| formula | symmetry | system | theory | result |
|---|---|---|---|---|
| tetragonal TaNO (100) surface | I41md | 7.8 Å film | HSE06 | mean nearest-neighbour (NN) spacing 1.918 Å; extent of the slab's atomic coordinates along the surface normal 6.163 Å; shortest interatomic distance d_min 1.851 Å |
| monoclinic Pd5Sn (100) surface | C2/m | 4.1 Å film | r2SCAN | mean nearest-neighbour (NN) spacing 2.683 Å; extent of the slab's atomic coordinates along the surface normal 2.633 Å; shortest interatomic distance d_min 2.633 Å |
| tetragonal ScAsS (100) surface | P4/nmm | 7.3 Å film | r2SCAN | mean nearest-neighbour (NN) spacing 2.497 Å; extent of the slab's atomic coordinates along the surface normal 6.150 Å; shortest interatomic distance d_min 2.462 Å |
| orthorhombic BeZn2Te3 (100) surface | Imm2 | 4.2 Å film | HSE06 | mean nearest-neighbour (NN) spacing 2.437 Å; extent of the slab's atomic coordinates along the surface normal 2.507 Å; shortest interatomic distance d_min 2.346 Å |
| orthorhombic AgCu2AuSn2 (010) surface | Cmcm | 6.3 Å film | r2SCAN | mean nearest-neighbour (NN) spacing 2.675 Å; extent of the slab's atomic coordinates along the surface normal 3.683 Å; shortest interatomic distance d_min 2.604 Å |
| HfAu2Zn | Fm-3m | (110) surface, 4.6 Å film | r2SCAN | mean nearest-neighbour (NN) spacing 2.757 Å; extent of the slab's atomic coordinates along the surface normal 2.817 Å; shortest interatomic distance d_min 2.707 Å |
| monoclinic VTe3 | P21/m | nanosheet, 2 layers | rev-vdW-DF2 | mean nearest-neighbour (NN) spacing 2.741 Å; height difference Δz between the highest and lowest atoms 16.19 Å; mean interlayer distance 9.553 Å |
| YCoAl2 | - | (001)-oriented film, about 14 Å thick, with Ga for the outermost Al | PBEsol | mean nearest-neighbour (NN) spacing 2.483 Å; height difference Δz between the highest and lowest atoms 12.85 Å; minimum distance d_min from a substitution site to any atom in the rest of the slab 2.363 Å |
| tetragonal GaSn2Sb (110) surface | I-42d | 4.5 Å film | r2SCAN | mean nearest-neighbour (NN) spacing 2.867 Å; extent of the slab's atomic coordinates along the surface normal 3.025 Å; shortest interatomic distance d_min 2.778 Å |
| trigonal cobalt(III) chloride (CoCl3) | P-31m | nanosheet, 2 layers | r2SCAN+rVV10 | mean nearest-neighbour (NN) spacing 2.238 Å; height difference Δz between the highest and lowest atoms 8.301 Å; mean interlayer distance 5.770 Å |
| orthorhombic CrMoAs2 (010) surface | Pmc21 | 18.7 Å film | r2SCAN | mean nearest-neighbour (NN) spacing 2.441 Å; extent of the slab's atomic coordinates along the surface normal 17.45 Å; shortest interatomic distance d_min 2.394 Å |
| tetragonal BaNi2Ga2 (100) surface | I4/mmm | 8.3 Å film | r2SCAN | mean nearest-neighbour (NN) spacing 2.579 Å; extent of the slab's atomic coordinates along the surface normal 6.486 Å; shortest interatomic distance d_min 2.389 Å |
| monoclinic Rb2MnCu2Te4 (110) surface | C2/m | 7.6 Å film | r2SCAN | mean nearest-neighbour (NN) spacing 2.757 Å; extent of the slab's atomic coordinates along the surface normal 8.157 Å; shortest interatomic distance d_min 2.413 Å |
| hexagonal KSrBi (10-10) surface | P63/mmc | 20.4 Å film | r2SCAN | mean nearest-neighbour (NN) spacing 3.415 Å; extent of the slab's atomic coordinates along the surface normal 18.82 Å; shortest interatomic distance d_min 3.304 Å |
| orthorhombic Mg3Y2Co2 (100) surface | Cmmm | 3.7 Å film | PBEsol | mean nearest-neighbour (NN) spacing 2.573 Å; extent of the slab's atomic coordinates along the surface normal 1.962 Å; shortest interatomic distance d_min 2.165 Å |
| hexagonal SrHgSn (11-20) surface | P63mc | 4.9 Å film | PBEsol | mean nearest-neighbour (NN) spacing 2.945 Å; extent of the slab's atomic coordinates along the surface normal 2.525 Å; shortest interatomic distance d_min 2.885 Å |